Calculations on Fe2 Hf1 in Fd-3m (using the HfMo2 cell parameters) with WC yield a DOS near E_F (about ±0.2 eV) of 0.590 states/eV per atom, a spin polarisation near the Fermi level of -15.29 % and a largest local magnetic moment (spin contribution) of 2.360 Bohr magnetons.